[DFT (r2SCAN)] amorphous InGaZnO4 of low density (5.53 g/cm³), Ga atom (bonded to 4 O at 1.77 to 1.89 Å), defect-free, quenched sample 3 (remark: such values missed their lab check; a learned potential made the glass): C_Q(⁷¹Ga) = -22.4 MHz, ηQ = 0.64